First-principles data

| compound | symmetry | method | calculated minimum direct band gap [eV] | crystallographic density D_x [g/cm³] | energy relative to competing phases [meV atom⁻¹] |
|---|---|---|---|---|---|
| GaAg2Te2Br | I-4m2, #119 | HSE06 | 0.82 | 5.52 | 39 |